Ca2FeN2 (C2/m), S incorporated on the N sublattice (next to 2 Fe), sublattice concentration 1/12 by r2SCAN (remark: not the ground state; doubtful: the cells may be in different spin or electronic states, so their differences needn't come from the stated change) => near-Fermi-level density of states (DOS, window half-width ≈ 0.4 eV) 0.178 states/eV per atom, spin polarization ratio near the Fermi energy -9.13 %, net spin magnetisation per cell 16.98 μB, largest single-site spin moment (m_max) 2.582 μB
MgGeSb2(11-20) surface (P3m1), slab thickness = 4.4 Å by r2SCAN => ionization energy 5.30 eV
Ga5Ge (Cmmm) by HISS => near-Fermi-level density of states (DOS, window half-width ≈ 0.2 eV) 0.308 states/eV per atom
TaNbIn (I4mm), (100) surface, 5.2 Å film by PBEsol => E_vac − EF 3.57 eV
Ti3Se5 (P-1), neutral Se vacancy (site 4 of 5), 32-atom cell, Ti-rich growth conditions by r2SCAN => defect formation energy 1.33 eV
Na2CaMgBr6 (R3) by PET-MAD-S 1.6 (machine-learned potential) => enthalpy of formation -2.02 eV atom⁻¹
BaAg4As2 (P4_2/mnm), Si incorporated on the As sublattice, sublattice concentration 1/8 by HSE06 => near-Fermi-level density of states (DOS, window half-width ≈ 0.4 eV) 0.191 states/eV per atom
Pd7Ni (Fm-3m), neutral H interstitial, 32-atom cell, Ni-rich by PBEsol => defect formation energy -0.25 eV